Q: What does DFT (r2SCAN) give for Y2Pt4InSn3 (P-4m2)?
A: The 4d-projected local density of states at the Fermi level per eV per yttrium atom is 0.77, the 5d-projected local density of states at the Fermi level per eV per platinum atom is 0.31, the 5s-projected local density of states at the Fermi level per eV per indium atom is 0.041, the 5p-projected local density of states at the Fermi level per eV per indium atom is 0.34, the 5s-projected local density of states at the Fermi level per eV per tin atom is 0.037 and the 5p-projected local density of states at the Fermi level per eV per tin atom is 0.37.

Task: estimate the DFT (r2SCAN) result for hexagonal HfRe2 (P63/mmc).
Answer: density of states at the Fermi energy including spin-orbit interaction 0.75 per eV per atom